DFT results

- Ni12B5As (Immm, orthorhombic): r²SCAN average volume per atom 9 Å³/atom